DFT results

Calculations on a Se atom (in HSe; bonded to H, and to 2 Hf of the surface) of reacted H2Se (split into HSe (on Hf) and H (on O)) on clean m-HfO₂(1̄11) (adsorbed at a surface density of 0.76 × 10¹⁴ per cm²) with PBEsol ΔSCF on r2SCAN+rVV10 geometries (remark: not checked against measurements; other products may be lower) yield a ΔEB(Se 3d5/2) relative to Se bound to 2 H in H₂Se(g) of -2.88 eV. Calculations on a Se atom (bonded to 2 H, and to Ti of the surface) of intact adsorbed H2Se on bare, unpassivated (001) surface of the C54 polymorph of TiSi₂ (adsorbed at a surface density of 0.64 × 10¹⁴ per cm²) with RPBE ΔSCF on r2SCAN+rVV10 geometries (remark: not checked against measurements; the thin slab distorts; the surface is metastable, as it has a lower form; at best metastable, as a reacted form is lower) yield a XPS chemical shift of Se 3d5/2 vs. Se bonded to 2 H in H₂Se(g) (adsorbate-free surface work function added) of -2.34 eV.